DFT results

| Crystal | Symmetry | Method | Computed Eg^dir [eV] |
|---|---|---|---|
| Mg2MnSe3 | #44 | r2SCAN+rVV10 | 2.84 |
| Sr2LaCu2GaO7 | #46 | r2SCAN meta-GGA | 0.96 |
| LiSrB3S6 | #9 | r2SCAN meta-GGA | 3.32 |
| Cu2CoCrO4 | P-3m1 | r2SCAN+U | 1.50 |